Crystal; Symmetry; Case; Method; Result; measured
As2OSr4; I4/mmm, No. 139; -; r²SCAN+rVV10; "ρ_calc 4.52 g/cm3; E_hull (compound itself excluded from the hull) -44 meV atom⁻¹; cohesion energy 4.27 eV atom⁻¹"; -
Ca2PdTiO6; P21/m; -; HSE06; calculated VBM–CBM gap 1.8 eV; -
F8H4K2Pd; P-1, No. 2; -; the Bethe-Salpeter equation (on r²SCAN's bands); "lowest singlet exciton binding energy from the Bethe–Salpeter equation 4.875 eV; energy spacing from the lowest singlet exciton (S1) to the first nondark one 3916 meV; singlet–triplet energy gap ΔEST 693.1 meV"; -
AgK2S3Sb; Cm, No. 8; -; HSE06; calculated VBM–CBM gap 2.0 eV; -
Cu4I2S; P-3m1, No. 164; -; r²SCAN+D4; electron band mass 0.15 mₑ; -
Li2IrSi; F-43m; -; PBEsol; net magnetic moment μ 0.0 μB/atom; -
LiSi2P5; P21/m; -; r²SCAN+rVV10; net magnetic moment μ 0.0 μB/atom; -
lutetium oxysulphate (Lu2O2(SO4)); I-42m, No. 121; -; r²SCAN+rVV10; heat of formation -2.9 eV atom⁻¹; -
Ba3BrNO; P3m1, No. 156; -; r²SCAN+rVV10; volume 26 Å3/atom; -
CaSn3Te4; Pm-3m; -; r2SCAN; "ρ_calc 5.81 g/cm3; E_hull (compound itself excluded from the hull) 6 meV atom⁻¹; cohesion energy 3.28 eV atom⁻¹"; -
CsLi3Rb2Sb2; R-3m, No. 166; -; r2SCAN; volume 37 Å3/atom; -
Ti5C3N2; R-3m; -; r2SCAN; heat of formation -1.4 eV atom⁻¹; -
Be2IrLaRu; I-4m2, No. 119; -; r2SCAN; net magnetic moment μ 0.0 μB/atom; -
Ca2I6Sr; P312, No. 149; -; r2SCAN; clamped-ion permittivity ε∞ computed with the r2SCAN functional 3.55; -
NaAgIn4Bi; P4/mmm; -; r²SCAN+rVV10; volume 26 Å3/atom; -
LiBeBN2; Pmma; -; r²SCAN+rVV10; net magnetic moment μ 0.0 μB/atom; -
Sc(SCN)Cl2; P-1; -; r²SCAN+D4; ε(0) 6; -
beta-sodium disulphide; P63/mmc, No. 194; -; r2SCAN; clamped-ion permittivity ε∞ computed with the r2SCAN functional 3.73; -
BaMg2O8V2; I41/acd, No. 142; -; HSE06; calculated Eg (direct) 5.27 eV; -
O13S4Sr; C2/c, No. 15; -; r²SCAN+rVV10; "minimum optical vibrational frequency 44 cm^-1; highest phonon frequency at Γ with the non-analytical term correction 1436 cm^-1; total bandwidth of hyperbolic dispersion 464 cm^-1; lowest polar phonon frequency 108 cm^-1"; -
KB6; Pm-3m; -; r2SCAN; net magnetic moment μ 0.0 μB/atom; -
Ge2Rb2Se5; C2/c, No. 15; -; r2SCAN; "ρ_calc 3.85 g/cm3; E_hull (compound itself excluded from the hull) -28 meV atom⁻¹; cohesion energy 3.26 eV atom⁻¹"; Ge2Rb2Se5 (phase not stated): density 4.04 g/cm³ (calculated from X-ray cell)
Fe4Os2Si3Ti3; I4/mmm, No. 139; -; r2SCAN; volume 12 Å3/atom; -
Ca2BeAsP; Cmc21; -; HSE06 with spin-orbit coupling; "HSE06 spin-splitting energy ΔE at the CBM 3 meV; Eg (HSE06+SOC) 0.25 eV; HSE06 VB-edge uniaxial spin fraction 99 %; spin splitting at the top of the valence band with the HSE06 hybrid functional 3 meV; VBM Rashba splitting coefficient calculated with HSE06 0.28 eV Å; difference between the minimum direct gap and the fundamental gap (HSE06+SOC) 1.15 eV"; -
Li3TaSe4; P-43m; -; r²SCAN+rVV10; calculated VBM–CBM gap 2.9 eV; -
Si2Th3; P4/mbm, No. 127; -; r2SCAN; heat of formation -0.7 eV atom⁻¹; formation enthalpy -279.6 kJ/mol, or -0.5796 eV/atom (298 K)
CsGe3NbO9; R32; -; G0W0 from r²SCAN; "minimum direct G0W0 band gap (r2SCAN starting point) 6.54 eV; ΔEg (direct minus fundamental, G0W0 from r²SCAN) 0.01 eV"; -
Ho2MgNi2; P4/mbm; -; r2SCAN; volume 20 Å3/atom; -
Al8CuPt3; I4/mmm, No. 139; wavelength: 532, thickness: 10; r2SCAN; "smallest eigenvalue of the plasma frequency tensor 7.18 eV; photon-energy span of the optically clear window above the lowest-lying plasmon mode 0.00 eV; spectral reflectance at 532 nm 82 %; localized surface plasmon resonance quality factor −ε1/ε2 at 532 nm 2.91; L* 93; red–green coordinate a* -7"; -
anhydrous lithium hydroxide (LiOH); P4/nmm, No. 129; -; the Bethe-Salpeter equation (on r²SCAN's bands); "lowest singlet exciton binding energy from the Bethe–Salpeter equation 1.521 eV; energy offset ΔE of the lowest optically bright exciton from the lowest singlet state 0.000 meV; energy spacing from the lowest singlet exciton (S1) to the first nondark one 0.000 meV; total oscillator strength of the lowest bright exciton 4.82 per nm³; oscillator strength of the first bright exciton along its strongest polarization direction 7.2 per nm³; singlet–triplet energy gap ΔEST 272.7 meV"; -
CaIrSi2; Cmcm, No. 63; -; r²SCAN with the coupling to phonons; r2SCAN Sommerfeld coefficient 6.37 mJ/(mol K²); -
ILa2Ni2; P21/m, No. 11; -; r2SCAN; "ρph(300 K) along the best-conducting direction (r2SCAN) 98.81 uOhm cm; resistivity anisotropy ρ_max/ρ_min (r2SCAN) 6.72; ρph(77 K) from Ziman's formula with r2SCAN 29.95 uOhm cm; phonon-limited (1/ρ)(dρ/dT) at T = 300 K from r2SCAN 0.348 % per K; Drude relaxation time at 300 K (r2SCAN) 9.7 fs; intraband plasma energy at the r2SCAN level 1.84 eV"; -